[r²SCAN+rVV10] C3H4CuN3S (#14): m*_e (∥ layers) = 2.3 m₀, electron DOS effective mass = 3.5 m₀, N_c at 300 K = 1.6e+20 per cm³, energy separation to the next conduction band = 0.00 eV, effective mass of holes = 9.0 m₀, in-plane hole effective mass m*_h,∥ = 6.0 m₀
[r²SCAN+U+rVV10] Mg5MnCl12 (C2/m): m*_e (∥ layers) = 3.6 m₀, electron DOS effective mass = 8.0 m₀, N_c at 300 K = 5.7e+20 per cm³, splitting between the lowest CB and the next like-spin CB = 0.01 eV, energy distance to the bottom of the conduction band of opposite spin = 0.66 eV, effective mass of holes = 17 m₀
[r²SCAN+rVV10] vanadium diselenide (#42): m*_e (∥ layers) = 0.87 m₀, electron DOS effective mass = 5.6 m₀, N_c at 300 K = 3.4e+20 per cm³, splitting between the lowest CB and the next like-spin CB = 0.28 eV, effective mass of holes = 1.6 m₀, in-plane hole effective mass m*_h,∥ = 1.9 m₀
[r²SCAN+rVV10] beta-lead(II) oxide (#57): m*_e (∥ layers) = 0.32 m₀, electron DOS effective mass = 0.91 m₀, N_c at 300 K = 2.2e+19 per cm³, energy separation to the next conduction band = 0.00 eV, effective mass of holes = 3.9 m₀, in-plane hole effective mass m*_h,∥ = 5.0 m₀